Q: What does DFT (PBEsol) give for FeCoPdNi (space group Pmmm)?
A: The volume per atom is 11.8 Å3/atom.